Simulation summary

SnCu4Ca2As3 (P-4m2, No. 115); r²SCAN; volume-normalized absorption cross section of a small nanosphere in water (400–700 nm): 15 μm²/μm³; volume-normalized absorption cross section of a small nanosphere in water (700–1350 nm): 7.9 μm²/μm³
SrPtSbO6 (P312); r²SCAN; reflectance dip wavelength: 610 nm; reflectivity at the dip: 9 %
Zr3HfC2Se2 (P3m1, No. 156); r²SCAN; occupied Se 4p band center relative to the Fermi level: -4.83 eV
Ga3IrCa (I4mm, No. 107), 193Ir Mössbauer spectrum; r²SCAN; δIS (Ir, rel. to Ir metal): 0.68 mm/s
SnNiNa2F8 (Cmmm, No. 65); r²SCAN+U; m*_DOS (electrons): 0.80 m_0; effective DOS Nc (T = 300 K): 1.8e+19 per cm³; CB1–CB2 separation within the CBM spin channel: 0.44 eV; mdh*: 26 m_0; valence-band effective DOS at 300 K: 3.3e+21 per cm³; splitting between the top valence band and the next same-spin band: 0.12 eV
ZnRhNiNb (F-43m, No. 216); r²SCAN; energy above hull (E_hull): 80 meV per atom; E_coh: 4.85 eV atom⁻¹; ρ: 9.49 g/cm^3
HfZrAl6 (I4mm); r²SCAN; ε″ (interband, 3 eV): 17; ε″ (interband, 5 eV): 13
MnCaF4 (I4/mcm, No. 140); r²SCAN+U shifted to the HSE06 gap; direct absorption onset at α = 1 μm⁻¹: 7.05 eV; theoretical onset–gap separation (E_onset − E_gap): 1.37 eV; direct absorption onset at α = 10 μm⁻¹: 7.12 eV; direct contribution to the absorption coefficient at 589 nm: 0.00 per μm; theoretical maximum power conversion efficiency of a 0.5 μm thick solar cell from direct absorption: 0.0 %
orthorhombic FeLuO3 (Pnma, No. 62); r²SCAN+U; electron band mass: 4.00 m_0
CdErRbBr6 (P-31c, No. 163); r²SCAN+rVV10; heat of formation: -1.73 eV atom⁻¹
Rh3La2Si (R-3m, No. 166); r²SCAN; unscreened free-electron (Drude) plasma energy: 4.47 eV; lowest principal unscreened plasma frequency: 4.00 eV; lowest plasmon frequency: 13.20 eV; absorptance averaged over the solar spectrum in the opaque limit: 43 %; visible transmittance T_vis at a film thickness of 10 nm: 23 %; spectral width of the indefinite-permittivity range: 0.00 eV
GaPtDy (Pnma, No. 62); r²SCAN; Fermi-level DOS including spin-orbit effects: 0.44 per eV per atom